InGaAlAs3 (Cm)
functional: PBEsol
frequency of the lowest Γ-point optical mode (negative values denote imaginary frequencies): 60.48 cm⁻¹

Fe2PtPd3Ni2 (Amm2)
functional: PET-OMat-S (machine-learned potential)
frequency of the lowest Γ-point optical mode (negative values denote imaginary frequencies): 79.04 cm⁻¹

trigonal Cd$_2$S$_3$SeZn$_2$ (P3m1), ε$_{biax}$ = +3% in the (0001) plane, all other strains zero
functional: PBEsol
frequency of the lowest Γ-point optical mode (negative values denote imaginary frequencies): 32.15 cm⁻¹

PbSn2SSe2 (P-3m1)
functional: PBEsol
frequency of the lowest Γ-point optical mode (negative values denote imaginary frequencies): 39.78 cm⁻¹

B20 ruthenium monosilicide
functional: PBEsol
frequency of the lowest Γ-point optical mode (negative values denote imaginary frequencies): 162.5 cm⁻¹

2H-copper indium oxide (P6$_3$/mmc), ε$_{biax}$ = -3.6% in the (0001) plane, all other strains zero
functional: PBEsol
frequency of the lowest Γ-point optical mode (negative values denote imaginary frequencies): 23.94 cm⁻¹

tetragonal CoFeN$_2$ (P$\bar{4}$m2), (001)-plane biaxial strain: +0.8%
functional: PBEsol
frequency of the lowest Γ-point optical mode (negative values denote imaginary frequencies): 128.0 cm⁻¹

hexagonal MoSe$_2$Te$_2$W (P$\bar{6}$m2), (0001)-plane biaxial strain: -2.25%
functional: PBE+D3(BJ)
frequency of the lowest Γ-point optical mode (negative values denote imaginary frequencies): 31.44 cm⁻¹

trigonal lead magnesium niobate (P$\bar{3}$m1)
functional: PBE
frequency of the lowest Γ-point optical mode (negative values denote imaginary frequencies): -100.5 cm⁻¹

rhombohedral Mg$_2$Se$_5$Zn$_3$ (R3m)
functional: MACE-MPA-0 (machine-learned potential)
frequency of the lowest Γ-point optical mode (negative values denote imaginary frequencies): 35.30 cm⁻¹

C, sheet, +1% uniaxial strain in its plane, at right angles to a shortest lattice vector
functional: GFN1-xTB (tight binding)
frequency of the lowest Γ-point optical mode (negative values denote imaginary frequencies): 771.6 cm⁻¹

2H-SSeW, (0001)-plane biaxial strain: +2%
functional: GFN1-xTB (tight binding)
remark: doubtful: it relaxed to a cell whose proportions differ from the given one's by over 8%
frequency of the lowest Γ-point optical mode (negative values denote imaginary frequencies): 21.98 cm⁻¹

tetragonal Ag$_2$Sc (I4/mmm), +1% strain applied along the [110] axis
functional: PBE
frequency of the lowest Γ-point optical mode (negative values denote imaginary frequencies): 113.7 cm⁻¹

trigonal Al$_3$Ga$_2$N$_6$Y (P3m1)
functional: r²SCAN
frequency of the lowest Γ-point optical mode (negative values denote imaginary frequencies): 36.05 cm⁻¹
direction-averaged optical dielectric constant: 5.273
static refractive index n(0) averaged over directions: 2.296
optical birefringence (extraordinary minus ordinary): -0.063

Y3GaN4 (P3m1)
functional: PBE
frequency of the lowest Γ-point optical mode (negative values denote imaginary frequencies): 85.57 cm⁻¹

trigonal SSe$_3$Ti$_2$ (P3m1)
functional: optB88-vdW
frequency of the lowest Γ-point optical mode (negative values denote imaginary frequencies): 17.88 cm⁻¹

SrSn2Si2 (P-3m1)
functional: PBEsol
frequency of the lowest Γ-point optical mode (negative values denote imaginary frequencies): 83.11 cm⁻¹

PtFe3 (P4/mmm), on the lattice of MnFe3
functional: MACE-MPA-0 (machine-learned potential)
frequency of the lowest Γ-point optical mode (negative values denote imaginary frequencies): 168.3 cm⁻¹

tetragonal Hg$_5$Se$_4$Te (I$\bar{4}$m2), uniaxially strained by +2% along [001], zero transverse strain
functional: PBEsol
frequency of the lowest Γ-point optical mode (negative values denote imaginary frequencies): 17.48 cm⁻¹

monoclinic GePSe$_3$ (P2$_1$/c)
functional: PET-OMAD-S (machine-learned potential)
frequency of the lowest Γ-point optical mode (negative values denote imaginary frequencies): 33.88 cm⁻¹

orthorhombic PbSSeSn (Pmm2), +4.5% shear, axes [010] and [100]
functional: PBEsol
frequency of the lowest Γ-point optical mode (negative values denote imaginary frequencies): 29.59 cm⁻¹

wurtzite boron phosphide (P6$_3$mc)
functional: PET-OMat-S+D3(BJ) (machine-learned potential)
frequency of the lowest Γ-point optical mode (negative values denote imaginary frequencies): 209.7 cm⁻¹

Pb2SeTe (R-3m), +1% biaxial strain in the (0001) plane, other dimensions held
functional: GFN1-xTB (tight binding)
frequency of the lowest Γ-point optical mode (negative values denote imaginary frequencies): -59.62 cm⁻¹

rhombohedral LuO$_2$Tl (R$\bar{3}$m)
functional: r²SCAN
frequency of the lowest Γ-point optical mode (negative values denote imaginary frequencies): 28.01 cm⁻¹

cubic AlCu$_2$Ni (F$\bar{4}$3m), at a pressure of 3 GPa
functional: PET-MAD-S 1.6 (machine-learned potential)
frequency of the lowest Γ-point optical mode (negative values denote imaginary frequencies): 183.8 cm⁻¹

tetragonal O$_5$WZr (I4mm)
functional: PET-OMat-S (machine-learned potential)
frequency of the lowest Γ-point optical mode (negative values denote imaginary frequencies): -166.4 cm⁻¹

trigonal FeNiPt (P3m1)
functional: EAM (force field)
frequency of the lowest Γ-point optical mode (negative values denote imaginary frequencies): 74.35 cm⁻¹

Hg3STe2 (P-3m1)
functional: MACE-MPA-0 (machine-learned potential)
frequency of the lowest Γ-point optical mode (negative values denote imaginary frequencies): -86.79 cm⁻¹

Cr2PI (Pmn21)
functional: SevenNet-l3i5 (machine-learned potential)
remark: doubtful
frequency of the lowest Γ-point optical mode (negative values denote imaginary frequencies): 87.22 cm⁻¹

1T-titanium diselenide, (0001)-plane biaxial strain: -0.5%
functional: PBE+D3(BJ)
frequency of the lowest Γ-point optical mode (negative values denote imaginary frequencies): 140.4 cm⁻¹

α-LiFeO2-type lithium indium oxide, (001)-plane biaxial strain: +2.4%
functional: PBE
frequency of the lowest Γ-point optical mode (negative values denote imaginary frequencies): 130.6 cm⁻¹
direction-averaged optical dielectric constant: 4.544
static refractive index n(0) averaged over directions: 2.132
optical birefringence (extraordinary minus ordinary): -0.028

trigonal BrClLi$_2$ (P3m1), ε$_{biax}$ = +2% in the (0001) plane, all other strains zero
functional: r²SCAN
frequency of the lowest Γ-point optical mode (negative values denote imaginary frequencies): 63.56 cm⁻¹
direction-averaged optical dielectric constant: 2.492